Compound & Symmetry & System & experimental value & Functional & Remark & ω$_{max}$(Γ) [cm⁻¹] \\
\hline
Ga$_{4}$BSb$_{5}$ & Imm2 & - & - & r²SCAN & without LO-TO splitting & 526 \\
VCu & P4/mmm & - & - & PBEsol & without LO-TO splitting & 288 \\
B1 cadmium(II) selenide & - & ε$_{biax}$ = -1.2% in the (110) plane & unstrained CdSe (wurtzite, P63mc): zone-centre TO phonon 166.5 cm⁻¹ (single crystal, A1) & HSE06 & without LO-TO splitting & 102 \\
Ni$_{2}$In$_{2}$Sb & P$\bar{3}$m1 & - & - & PBEsol & without LO-TO splitting & 185 \\
ordered Si$_{0.3}$Ge$_{0.7}$ & R3m & ε$_{biax}$ = -2% in the (0001) plane & - & r²SCAN & without LO-TO splitting & 499 \\
ordered In$_{0.25}$Ga$_{0.75}$P$_{0.5}$As$_{0.5}$ & P3m1 & external pressure of 4 GPa & - & HSE06 & without LO-TO splitting & 395 \\
ordered In$_{0.5}$Ga$_{0.5}$As$_{0.25}$P$_{0.75}$ & P3m1 & in the unit cell of In$_{2}$Al$_{2}$AsP$_{3}$ & - & PBEsol & without LO-TO splitting & 357 \\
SrAl$_{2}$Ge$_{2}$O$_{8}$ & P$\bar{3}$ & - & - & rigid-ion Morse (force field) & without LO-TO splitting & 966 \\
TiVW2 & P4/mmm & - & - & SevenNet-l3i5 (machine-learned potential) & without LO-TO splitting & 236 \\
NiPbF$_{6}$ & R$\bar{3}$ & - & - & r²SCAN & without LO-TO splitting & 493 \\
Ag$_{3}$Ge & Pm$\bar{3}$m & - & - & PBEsol & without LO-TO splitting & 162 \\
KNa$_{2}$TlBrCl$_{3}$ & Pm & ε$_{biax}$ = +1.5% in the (001) plane & - & r²SCAN & without LO-TO splitting & 169 \\